Calculated properties

K2CuIrH6 (P-3m1), (11-20) surface, 8.4 Å film by PBEsol => surface formation energy 0.36 J m⁻²
intermetallic Mg6Pt5Ag(001) surface (P2/m, No. 10), 13.7 Å film by BLYP (remark: doubtful: it includes the strain energy of another functional's geometry) => surface formation energy 0.87 J m⁻²
intermetallic Y2CuAl3(11-20) surface (P3m1, No. 156), 6.6 Å film by PBEsol => surface formation energy 1.41 J m⁻²
intermetallic RhCo2Ni(11-20) surface (P3m1, No. 156), 3.8 Å film by PBEsol => surface formation energy 2.74 J m⁻²